Q: What does r2SCAN+rVV10 give for a shorted capacitor of polar (Pca21) Hf0.5Zr0.5O2 (001) between RuAl(110) electrodes (8 cation planes thick, ordered alloy, CsCl-type RuAl strained to fit the film, abrupt single-domain model, polarization counted from cubic fluorite, with 1/2 O removed for each outermost cation at its top interface, polarized toward the top interface, planes counted from the interface that the polarization points away from) (remark: not checked against measurements)?
A: The layer-resolved out-of-plane cation–anion polar shift (cation layer 2) is 0.28 Å, the layer-resolved out-of-plane cation–anion polar shift (cation layer 3) is 0.29 Å, the layer-resolved out-of-plane cation–anion polar shift (cation layer 4) is 0.29 Å, the layer-resolved out-of-plane cation–anion polar shift (cation layer 5) is 0.30 Å, the layer-resolved out-of-plane cation–anion polar shift (cation layer 6) is 0.30 Å and the layer-resolved out-of-plane cation–anion polar shift (cation layer 7) is 0.29 Å.

Task: estimate the RPBE//rev-vdW-DF2 result for the reaction SiH3CH3* → CH3* + SiH3* on Si-terminated MnP-type RhSi(011) (axes b < a < c) precovered with 20.2 Rh per nm² (cell cross-section 1.58 nm^2) (remark: it may split as it lands; the path may rise further; only an estimate, as no saddle converged; further bonds break past the saddle).
Answer: forward barrier E$_a$,fwd, referenced to the adsorbed reactant 0.07 eV

Task: estimate the LAK on r2SCAN geometries result for an In atom (bonded to 5 O; 3.49 Å from the defect) at an O vacancy with one H 2.5 Å away (charge -1; as H on metal; the missing O was bonded to 1 In and 2 Zn; the metals nearest to the vacant site are Zn at 1.2 Å, In at 1.9 Å, Zn at 2.8 Å, Ga at 3.1 Å and Ga at 3.4 Å) in amorphous InGaZnO4 of low density (5.24 g/cm³) (remark: such values missed their lab check, which had only other elements; a learned potential made the glass; metals trap two of the electrons, and in HSE06 such forms are almost never as stable as charge +1).
Answer: C_Q (e²qQ/h) of ¹¹⁵In -291 MHz

Task: estimate the HSE06 ΔSCF on r2SCAN+rVV10 geometries result for a B atom (bonded to 3 Cl, and to N of the surface) of intact adsorbed BCl3 on AlN(10$\bar{1}$0) with 1 ML of NH$_2$ on Al and 1 ML of H on N (1 ML = one per top-layer atom of that element) (1.08 nm⁻² coverage) (remark: its lab check passed, but had no case like this).
Answer: B 1s binding energy (referenced to the vacuum level of the adsorbate-free surface, calibrated to one measured line) 196.65 eV

Task: estimate the rev-vdW-DF2 on r2SCAN+rVV10 geometries result for the reaction Hf-O + HBr → Hf-Br + H-O of one molecule with one Hf-O bond in HfSiO$_4$ (amorphous) (one typical site with d(Hf–O) = 2.11 Å, CN(attacked Hf) = 6 O, CN(leaving O) = 1 Si + 2 Hf, angles at O = 92° and 135° to this bond) (remark: not checked against measurements; a learned potential made the glass; the search is unsure in glasses with a metal).
Answer: ΔE(free molecule + empty glass → pre-reaction complex) 1.60 eV

Q: What does DFT-PBEsol give for the band of the skeletal bend at CH bonded to two C (mixed with the skeletal bend at C bonded to two C and Si; the 4th highest in wavenumber of 4 such; one mode per cell) at the reacting site after the step O-H* + SiPh(OMe)3 → O-SiPh(OMe)2* + MeOH on hydroxylated α-Al2O3(0001), with 15.3 bridging OH per nm² (1.4 nm² cell) (remark: not checked against measurements; the product may have lower forms)?
A: The out-of-plane IR intensity per cell is 0.1 km/mol.

Task: estimate the DD-PBE0 on HSE06 geometries result for Au on the Ga site (Au$_\text{Ga}$) in zincblende GaAs (charge 0, spin 1, about C3v symmetry, nucleus: As with 4 Ga at 2.45 to 2.47 Å, 6.19 Å from the atom with the most spin, mean of 6 alike) (remark: the ground state is unsure; sensitive to the k-mesh).
Answer: spin density integrated over the atom's Voronoi cell 0.042 electrons

Task: estimate the DFT (LDA) result for two α-In$_2$Se$_3$-type In$_2$S$_3$ layers, the upper one fourfold side down and the lower one fourfold side up, sliding from AcBbA BcCaB to AcBbA CaAbC stacking (biaxial strain of -2%, stacking sequence read from the bottom up, capital letters denote anions) (remark: not checked against measurements).
Answer: monolayer (1L) 2D stiffness C11 92.4 N/m and monolayer (1L) 2D stiffness C12 40.2 N/m

Task: estimate the rev-vdW-DF2 result for an ordered monolayer of the thiol C18H38S (R-SH → RS* + H*, R = octadecyl, H* on a surface anion) on bare tetragonal SrTiO3(001), TiO2-ended (remark: not checked against measurements; a small difference, which magnifies errors; at one density or more, protons moved, so the layer isn't quite the equation's product).
Answer: ΔE per added molecule (3.30 → 4.95 molecules/nm², ΔE < 0 favorable) -2.6 eV

Task: estimate the r2SCAN+rVV10 result for one Ar atom in Ta$_3$N$_5$ (amorphous) (most favorable site in one cell, center to nearest glass atom 0.55 Å before insertion, shortest contact after insertion 2.60 Å for Ar–N, no thermal motion) (remark: a learned potential made the glass; bonds of the glass change; counted from a lower form of the glass).
Answer: harmonic wavenumber ν̃ of the highest-frequency guest mode in a rigid glass matrix 270 cm^-1, rigid-host harmonic frequency ω of guest mode 2 (in descending order of frequency) 190 cm^-1 and rigid-host harmonic frequency ω of guest mode 3 (in descending order of frequency) 120 cm^-1

Task: estimate the HSE06 on r2SCAN geometries result for crystalline GaP (F-43m) containing 6.25 C_Ga impurities per hundred Ga sites (1.5×10²¹ cm⁻³) (without spin-orbit coupling, periodic arrangement of neutral dopant atoms, undoped bulk r2SCAN cell dimensions) (remark: not checked against measurements).
Answer: calculated undoped host band gap 2.263 eV

Task: estimate the harmonic transition-state theory on RPBE//rev-vdW-DF2 result for the dissociation of adsorbed N$_2$O into N$_2$* and O* on Ru(0001) carrying 0.6 p-cymene per nm² (1.59 nm² cell, cymene: p-cymene) (remark: any barrier to entering the layer is left out).
Answer: log10 of the probability of reaction per impinging gas molecule at 300 °C, provided the layer does not block it -2.8

Task: estimate the DFT (r2SCAN) result for Si interstitial in a-Ni$_{55}$W$_{45}$ (relaxation started from the biggest holes in the network, averaged over sites) (remark: a learned potential made the glass).
Answer: net Bader charge on Si at the saddle point of the lowest-barrier jump 0.20 e, Bader atomic volume of Si at the saddle point of the lowest-barrier jump 11.4 Å³, magnetic moment of Si at the easiest hop's saddle 0 μ_B and NN distance of Si (saddle point, lowest-barrier hop) 2.17 Å

Task: estimate the DFT (r2SCAN) result for an O atom (bonded to 2 In, 1 Ga and 1 Zn; 2.38 Å from the defect) at an O vacancy with one H 2.8 Å away (charge -1; as H on metal; the missing O was bonded to 3 In; the metals nearest to the vacant site are In at 1.6 Å, In at 1.8 Å, In at 2.3 Å, In at 3.2 Å and Ga at 3.6 Å) in a-In–Ga–Zn–O with cation ratio In:Ga:Zn = 3:1:1 (remark: not checked against measurements; a learned potential made the glass; it may ionize in a larger cell; metals trap two of the electrons, and in HSE06 such forms are almost never as stable as charge +1; without the cell's charged background, about 0.2 eV higher per unit of positive charge; with the core hole its sign may differ).
Answer: ΔE$_B$(O 1s, initial state) with respect to the pristine-film O average 0.32 eV and O 1s binding energy shift in the initial-state approximation, relative to the same atom without the defect -0.09 eV

Task: estimate the PBEsol on r2SCAN+rVV10 geometries result for a shorted capacitor of wurtzite AlN (0001) between Pt(111) electrodes (8 cation planes thick, fcc Pt strained to fit the film, single domain, with 1/3 F added for each outermost cation at its top interface, polarized toward the top interface) (remark: not checked against measurements; an electrode reconstructed; an electrode reconstructed in the reference capacitor).
Answer: change in electron barrier height at the top interface relative to the stoichiometric interface -0.53 eV

Task: estimate the PBEsol ΔSCF on r2SCAN+rVV10 geometries result for a C atom (in CH3; bonded to 3 H, and to Cu of the surface) of the adsorbed product of the step AlMe* → Al* + Me* (earlier: AlMe3 monomer dissociates at its bond to Me, then the fragment gives Me to the face) on bare Cu(111) (coverage 1.14 per nm²) (remark: its lab check passed, but had no case like this; the product may have lower forms).
Answer: E$_B$(C 1s) (E$_F$ = 0, calibrated to one experimental line) 282.68 eV